Calculated properties

With HSE, we obtain for C substituting for O, with H added, near the a-Al2O3/a-InGaZnO4 interface (1.2 Å into the amorphous InGaZnO4 from interface 1) (remark: one site in one model; includes a wider rearrangement of the stack; the passivant doesn't stay bonded at the defect; its depth differs with its charge; not checked against measurements) an E_b(H) referenced to H interstitial 4.7 Å inside a-InGaZnO4, bound > 0, E_F = E_C of a-InGaZnO4 of 0.01 eV. Calculations on C on Ga's site with added H near the interface of Al2O3 on GaN(0001) (1.3 Å into the GaN from interface 1, the Ga face, (0001), of GaN against Al2O3) with HSE (remark: one site in one model) yield a total spin magnetic moment (q = 0) of 0.00 Bohr magnetons. Calculations on a C atom (in C5H7CuO2; bonded to 3 H and C; one of 2 alike) of the adsorbed product of the step Cu(acac)2 → Cu(acac)* + acac* on bare Al(111) (coverage 0.91 per nm²) with RPBE ΔSCF on r2SCAN+rVV10 geometries (remark: not checked against measurements; the product may have lower forms) yield a work-function-corrected C 1s binding energy shift vs. C with 4 bonded H neighbours in CH4 vapour (Φ of the adsorbate-free surface added) of -1.44 eV. Calculations on interstitially incorporated V in amorphous Cu50Ta50 (relaxed from the largest voids, mean over sites) with RPBE on r2SCAN geometries (remark: not checked against measurements; a learned potential made the glass) yield an E_sol (ref. bulk V) of 0.85 eV and a saddle-point solution energy of the lowest-barrier hop vs. bulk V of 1.85 eV. With GGA-PBEsol, we obtain for the band of the antisymmetric Ge-H stretch of GeH3 bonded to Si (2 modes per cell) at the reacting site after the step Ge2H6(g) → GeH3* + GeH3* (at two top atoms that face each other across a trough (bare Si and bare Si)) on Si(110) surface with all other sites capped by H (1.3 nm² cell) (remark: not checked against measurements; the product may have lower forms; rough, from few k-points) a per-cell infrared absorption intensity summed over x and y in the surface plane of 330 km/mol. With rev-vdW-DF2, we obtain for the band of the C-H stretch of CH3 bonded to N (the 3rd highest in wavenumber of 3 such; one mode per cell) at the reacting site after the step N-H* + Hf(NMe2)4 → N-Hf(NMe2)3* + HNMe2 on a-Si3N4 with NH2 and NH surface densities of 4.3 and 4.3 nm⁻² (1.2 nm² cell) (remark: not checked against measurements; one small patch, and a learned potential made the glass; the product may have lower forms) an IR intensity per cell from the dynamic dipole normal to the surface of 0.0 km/mol. Calculations on thermal ALD of MoSi2 on Mo/Si-terminated tetragonal MoSi2(110) from MoH2Cp2, then SiCl4, then H2 (doses: 10 Pa for 2 s then 100 Pa for 10 s then 100 Pa for 10 s, with 5 s purges) with a mean-field microkinetic model on optB88-vdW//rev-vdW-DF2 (worse than guessing on published processes) (remark: this model missed its lab check; the precursor already loosens a ligand as it lands; the model has no sink for the precursor's carbon, so any that stays limits growth; some by-products' volatility is assumed; no growth of MoSi2, with solid C favoured; that may be false, as this functional puts deposition too far uphill; not yet steady) yield a net per-cycle Mo growth at 100 °C of 0.00 atoms/nm² and a net per-cycle Si growth at 100 °C of -0.10 atoms/nm². With LAK on r2SCAN geometries, we obtain for an O atom (bonded to 3 Ga and 1 Zn; 3.32 Å from the defect) at interstitial H (charge -1; as a hydroxyl; nearest metals Ga at 2.4 Å, Zn at 2.5 Å, Zn at 2.5 Å, Ga at 2.6 Å and Ga at 2.7 Å) in amorphous GaZnO_x (Ga/Zn = 5/1) (remark: such values missed their lab check; a learned potential made the glass; metals trap two of the electrons; includes a lasting rearrangement of the glass) a ¹⁷O C_Q of -3.47 MHz. Calculations on a substitutional fluorine impurity at the oxygen site adjacent to a substitutional silicon impurity at the hafnium site in ordered Hf0.5Zr0.5O2 [#7] (polar orthorhombic phase, Hf and Zr in alternate (001) planes, charge 0, spin 1/2, on the O site with 2 Hf and 1 Zr at a mean 2.11 Å, about C1 symmetry, nucleus: Si with 3 O at 1.68 to 1.72 Å, part of the defect and with the most spin) with r2SCAN on HSE06 geometries (remark: this charge is never the stable one) yield a Voronoi spin population of the atom of 0.595 electrons. With HSE06 ΔSCF on r2SCAN geometries, we obtain for a substitutional carbon impurity at the oxygen site adjacent to a substitutional lanthanum impurity at the zirconium site in monoclinic ZrO2 (charge -1, on the O site with 4 Zr at 2.15 to 2.27 Å, atom: Zr with 6 O at 2.04 to 2.40 Å and 1 C at 2.10 Å, 2.1 Å from the defect) (remark: such values missed their lab check, which had only other elements) a change in zirconium 3d binding energy from its perfect-crystal value of -1.39 eV. Calculations on a substitutional indium impurity at the gallium site adjacent to a vacant gallium site in GaN (charge 0, spin 3/2, about Cs symmetry, nucleus: N with 3 Ga at 1.94 Å, with the most spin) with HSE yield an isotropic part of the nitrogen-14 hyperfine tensor of 11.9 MHz, a dipolar hyperfine coupling T of ¹⁴N (A∥ = A_iso + 2T) of 12.4 MHz, a ¹⁴N nuclear quadrupole coupling constant of 3.99 MHz, a quadrupole asymmetry parameter of 0.01, a Voronoi spin population of the atom of 0.819 electrons and an atomic s spin population ρ_s (PAW sphere) of 0.023 electrons. With RPBE on rescaled r2SCAN geometries, we obtain for the Pt-O pair (Pt on Ni's site and O off-centre on a vacant Ni site) in NiSi [Pnma] (MnP type structure, 96-site supercell) (remark: not checked against measurements; may include binding to the vacancy beside O; the interaction reaches far, so further shells and periodic images may matter; only an order of magnitude, with no vibrational entropy) a log10 of the equilibrium association constant K = [XY]/([X][Y]) in dilute solution at 100 °C (pair and free-solute concentrations per host atom) of 2.6 and a log10 of the equilibrium association constant K = [XY]/([X][Y]) in dilute solution at 400 °C (pair and free-solute concentrations per host atom) of 2.0. Calculations on an O atom (neighbours Ga at 1.82 Å (which has 4 O), Ga at 1.94 Å (5 O), Ga at 1.96 Å (5 O); 2.17 Å from the defect) at an O vacancy (charge +2; the missing O was bonded to 2 In and 1 Ga; nearest metals Ga at 2.1 Å, In at 2.2 Å, In at 2.4 Å, Ga at 2.9 Å and Ga at 3.4 Å) in amorphous In-Ga oxide (In:Ga = 1:2) with r²SCAN (remark: not checked against measurements; a learned potential made the glass; without the cell's charged background, about 0.2 eV higher per unit of positive charge; with the core hole its sign may differ) yield an initial-state O 1s core-level binding energy shift relative to the O average in the defect-free film of 0.10 eV and an initial-state O 1s core-level binding energy shift relative to the same atom in the defect-free structure of 0.38 eV. With ωB97M-V/SMD//B3LYP-D4, we obtain for the aqueous oxidation of the Si-C bond of SiF3-CH2SiH3 (a cluster model of SiC or SiCO) by HO2⁻ (3 further explicit waters, etchant at 1 mol/L, multistep oxidation) (remark: this method missed its lab check; probably too high, as this functional overestimates saddles with a long O-O bond) an activation free energy at 25 °C (largest rise from the reactants or any earlier minimum, on or off the pathway) of 131.5 kJ mol⁻¹, a lg(k/s⁻¹) per bond from Eyring theory at 25 °C and c(etchant) = 1 mol/L of -10.2 and a base-10 logarithm of the second-order rate constant per bond in L/(mol·s) from the Eyring equation at 25 °C and infinite dilution of -1.5. Calculations on a single Ta adatom on Mo(211) with RPBE (remark: the same calculation in r2SCAN+rVV10 missed its lab check on barriers) yield a hopping barrier along the easiest diffusion direction of 0.518 eV, a hopping diffusion barrier E_hop along the next-easiest direction after the easiest of 2.547 eV and a surface exchange barrier of 1.174 eV. Calculations on the gas-phase protolysis SiHCl3 + CH3CH2OH → SiHCl2OCH2CH3 + HCl with ωB97M-V//ωB97X-D3(BJ) yield a ΔH_r(T = 298 K) of -28.7 kJ mol⁻¹, a Gibbs free energy of reaction at 100 °C and 1 bar of -21.8 kJ mol⁻¹, a Gibbs free energy of reaction at 200 °C and 1 bar of -19.2 kJ mol⁻¹, a Gibbs free energy of reaction at 300 °C and 1 bar of -16.7 kJ mol⁻¹ and a Gibbs free energy of reaction at 400 °C and 1 bar of -14.1 kJ mol⁻¹. With ωB97M-V//ωB97X-D3(BJ), we obtain for the gas-phase ligand exchange Rh(acac)(cod) + Al(CH3)2Cl → Rh(cod)Cl + Al(acac)(CH3)2 (acac: acetylacetonate, cod: 1,5-cyclooctadiene) (remark: not checked against measurements) an enthalpy of the singlet transition state for step 1 of 2 relative to the separated reactants at 298 K of -42.6 kJ mol⁻¹. With r2SCAN+rVV10, we obtain for one Kr atom in amorphous MgSiO3 (at one cell's bottleneck, in a ring of 4 Mg, 3 Si and 7 O atoms, centred 1.56 Å from the nearest atom of the undisturbed glass, closest contact Kr to O 2.58 Å) (remark: not checked against measurements; a learned potential made the glass; bonds of the glass change; a lower path may be missing) a gas permeation barrier, taken as the maximum insertion energy along the easiest path through the glass with respect to the free gas of 3.89 eV, an E_TS − E_min for diffusion (TS: highest point of the easiest path through the glass, min: lowest-energy site) of 3.13 eV and a zero-point energy correction to the permeation barrier of 0.02 eV. With r2SCAN on HSE06 geometries, we obtain for a substitutional gallium impurity at the germanium site in argutite (GeO2) (charge 0, spin 1/2, about Cs symmetry, nucleus: O with 3 Ge at 1.87 to 1.93 Å, 2.6 Å from the atom with the most spin, mean of 2 alike) (remark: in a test radical the isotropic part was over 25% off the all-electron value) an isotropic ¹⁷O hyperfine constant A_iso of -3.50 MHz and a ¹⁷O dipolar hyperfine coupling T (A∥ = a_iso + 2T) of -6.12 MHz. With DFT-LDA, we obtain for the 8-formula-unit CaTiO3 perovskite supercell with 1 Na substituted for Ca and 1 Ta for Ti (one quasi-random cell, stress-free, space group P1) (remark: not checked against measurements) a calculated E_gap of 2.48 eV. With HSE06 on r2SCAN geometries, we obtain for an O atom (bonded to 1 In and 2 Ga; to 2 In and 2 Ga without the defect; 2.61 Å from the defect) at interstitial H (charge -1; as a hydroxyl; nearest metals In at 2.6 Å, In at 2.6 Å, In at 2.6 Å, Ga at 2.8 Å and In at 2.9 Å) in amorphous InGaO_x (In/Ga = 2/1) (remark: such values missed their lab check; a learned potential made the glass; it may ionize in a larger cell; metals trap two of the electrons, and in HSE06 such forms are almost never as stable as charge +1) a ¹⁷O C_Q of 5.37 MHz. Calculations on the aqueous cleavage of the Si-Si bond of Si(SiH3)(OH)2-SiH3 (a cluster model of silicon) by HF2⁻ (no further explicit waters, etchant at 1 mol/L, associative path) with ωB97M-V/SMD//B3LYP-D4 (remark: this method missed its lab check; with so few waters the separated reactants lie too high, so the etchant seems too reactive) yield a reactant complex (RC) electronic energy relative to infinitely separated reactants of -46.6 kJ mol⁻¹, a ΔE_elec of TS1 (Si-F formation) vs. separated reactants of -20.2 kJ mol⁻¹, an electronic energy change on forming the intermediate adduct from the isolated reactants of -36.6 kJ mol⁻¹, a ΔE_TS2 vs. isolated reactants, Si-Si scission + 2 H transfers of -9.2 kJ mol⁻¹ and a product complex (PC) electronic energy relative to infinitely separated reactants of -187.2 kJ mol⁻¹. Calculations on In2O3 (Ia-3) with Te on 3.12% of the In sites (9.5×10²⁰ cm⁻³) (periodic array of neutral dopants, site beside 6 O, at the undoped r2SCAN lattice, site symmetry 3) with r²SCAN (remark: not checked against measurements; another form is close in energy, and other methods may prefer it) yield a mean nearest-neighbour distance of tellurium of 2.177 Å, a smallest interatomic separation between Te and its nearest neighbors (NN) of 2.030 Å, a longest Te nearest-neighbor bond length of 2.324 Å, a deviation of the tellurium position from the ideal site of 0.09 Å, a mean radius R_1 of the replaced atom's first coordination shell in the dopant-free host of 2.183 Å and a mean stress-free linear lattice strain of 0.295 %. With HSE, we obtain for interstitial H close to the interface of Al2O3 on the In-terminated (001) surface of InP (0.7 Å into the amorphous Al2O3 from interface 2, the lower cation-terminated (001) face of InP against Al2O3, bonded to 1 O at charge +1, bonded to 1 In at charge -1) (remark: one site in one model) a total spin magnetic moment (q = -1) of 0.00 Bohr magnetons, a minimum bond length at the H atom (H–In bond), charge state -1 of 1.712 Å and an IAO atomic charge of H for the defect in charge state -1 of -0.15 e. Calculations on the reaction In(CH3)2* → InCH3* + CH3* (decomposition of an adsorbed fragment; the group's CH3 moves to a surface Al atom that is three or more bonds from its site, and its In atom bonds to a surface N atom that is two bonds from its site) at two bonded surface atoms (Al-H and N-In(CH3)2) on AlN(10-10) slab, otherwise clean (1.23 nm² cell) with HSE06-D3(BJ)//r2SCAN+rVV10 (remark: not checked against measurements) yield a reaction energy of -0.28 eV and a reaction energy (to the product, at the best site found) of -0.44 eV. Calculations on F diffusion along the coincidence interface of W(001) with TiN(001) (matched at 8:9 surface cells, rotated by 45°, TiN strained by -0.2% and -0.2%) with GGA-PBEsol (remark: the same calculation in r2SCAN missed its lab check; an idealized interface) yield an activation enthalpy of diffusion in the [010] direction, including any defect formation enthalpy of 2.11 eV, an activation enthalpy of diffusion in the [-100] direction, including any defect formation enthalpy of 2.11 eV, an activation energy in the easiest direction minus the bulk value of 1.06 eV and an activation energy in the easiest direction minus the bulk value, plus the segregation energy of -3.82 eV. Calculations on the gas-phase ligand exchange Pt(CH3)2(cod) + Zn(C2H5)2 → Pt(C2H5)(CH3)(cod) + Zn(C2H5)(CH3) (cod: 1,5-cyclooctadiene) with r2SCAN-D4//ωB97X-D3(BJ) (remark: not checked against measurements) yield a ΔH_r(T = 298 K) of -11.0 kJ mol⁻¹. Calculations on substitutional iridium in Ti [#194] with PBEsol on r2SCAN geometries (remark: not checked against measurements) yield a dissolution energy of Ir, referenced to bulk Ir of -1.17 eV. Calculations on gaseous SnMe(vinyl) (name: methyl(vinyl)tin) with binary-encounter-Bethe (BEB) theory on G0W0 levels//ωB97X-D3(BJ) (remark: not checked against measurements) yield an ionization rate constant K_iz for Maxwellian electrons at T_e = 2 eV of 8.3e-16 m³/s, an ionization rate constant K_iz for Maxwellian electrons at T_e = 3 eV of 5.1e-15 m³/s, an ionization rate constant K_iz for Maxwellian electrons at T_e = 5 eV of 2.6e-14 m³/s and an ionization rate constant K_iz for Maxwellian electrons at T_e = 10 eV of 1.1e-13 m³/s. Calculations on the reaction Al-O + NH3 → Al-NH2 + H-O of one molecule with one Al-O bond in amorphous Al2SiO5 (at one 1.8 Å bond picked as typical, with the attacked Al bonded to 4 O, and the leaving O to 3 Al at angles of 123° and 127° to the bond) with r2SCAN+rVV10 (remark: this method missed its lab check on reaction energies; a learned potential made the glass; other bonds change too; the search is unsure in glasses with a metal; the attacked bond doesn't fully break) yield a reaction free energy (25 °C, 1 bar of each gas) of 2.94 eV, a reaction free energy (400 °C, 1 bar of each gas) of 3.64 eV and a reaction free energy (900 °C, 1 bar of each gas) of 4.54 eV. Calculations on a single Bi adatom on a MoTe2 monolayer with GGA-PBEsol (remark: the same calculation in r2SCAN+rVV10 missed its lab check on metal adatoms; a closer site of lower spin may have been missed) yield an energy of adsorption from the free atom (negative for stable adsorption) of -0.460 eV. Calculations on the band of the C-C stretch of CH bonded to two C and Pt (mixed with the bend of CH bonded to two C and Pt; the 2nd highest in wavenumber of 4 such; one mode per cell) at the reacting site after the step Pt(MeCp)Me3 → C9H15Pt* + H* (Pt(MeCp)Me3 dissociates at a C-H bond of the ring's methyl) on Ru(0001) covered by a quarter monolayer of hcp-hollow O in a (2×2) structure (1.0 nm² cell) with r2SCAN+rVV10 (remark: the product may have lower forms) yield a mean internuclear distance r of the bonds taking part in the stretch of 1.422 Å, a Cartesian force constant of the bonded pair projected onto the bond axis of 28.4 eV/Å² and a proportion of the band due to the named motion of 67 %.